Computed values

We ran GGA-PBEsol on Ag11As in C2/m, monoclinic and found that its compression modulus is 116 GPa.